First-principles data

* Li5HBr3F (Cm, monoclinic): SevenNet-l3i5 (machine-learned potential) (remark: without LO-TO splitting) ω_max(Γ) 1003 cm-1